- orthorhombic Ca-Pd-Zn compound Ca$_{2}$Pd$_{2}$Zn [Immm, #71], strained +3.6% in shear between [010] and [100]: HSE12 N(E) within ~0.2 eV of E$_{F}$ 0.305 states/eV per atom, energy relative to the unstrained structure 3.207 meV atom⁻¹, shear stress τ 1.306 GPa
- cubic Ta-Zn compound TaZn$_{7}$ [Fm-3m, #225]: HSEsol N(E) within ~0.2 eV of E$_{F}$ 0.178 states/eV per atom